Formula & Space group & Case & Method & Density of states within about 0.2 eV of the Fermi energy [states/eV per atom] \\
\hline
orthorhombic B2 Mo1 Sc1(010) & Amm2 & t_film = 6.5 Å & rev-vdW-DF2 & 0.696 \\